Calculated properties

* CaNiO<sub>9</sub>P<sub>2</sub>V in No. 62: r2SCAN+U and HSE06 frequency of the strongest IR mode 980 1/cm, absolute infrared intensity of the most intense band 1516 km/mol, sum of IR intensities 11928 km/mol, maximum polar LO phonon wavenumber 1251 1/cm
* F<sub>6</sub>RhRu in No. 148: r2SCAN and HSE06 frequency of the strongest IR mode 547 1/cm, absolute infrared intensity of the most intense band 1263 km/mol, sum of IR intensities 2175 km/mol, maximum polar LO phonon wavenumber 631 1/cm
* Ga<sub>2</sub>MnO<sub>8</sub>W in No. 65: r2SCAN+U and HSE06 frequency of the strongest IR mode 552 1/cm, absolute infrared intensity of the most intense band 3664 km/mol, sum of IR intensities 15852 km/mol, maximum polar LO phonon wavenumber 840 1/cm
* Ge<sub>2</sub>O<sub>5</sub>Sr in No. 2: r2SCAN frequency of the strongest IR mode 709 1/cm, absolute infrared intensity of the most intense band 899 km/mol, sum of IR intensities 5575 km/mol, maximum polar LO phonon wavenumber 831 1/cm